La$_2$Pd$_6$Zn(10$\bar{1}$1) surface [P$\bar{3}$m1, No. 164] (7.6 Å thick film) was studied in r2SCAN+SOC, where its vacuum work function equals 2.8 eV.

Within GGA-PBEsol, HfN$_5$NbZr$_3$(110) surface [I4mm, No. 107] (4.5 Å thick film) is found to have a vacuum work function of 2.8 eV.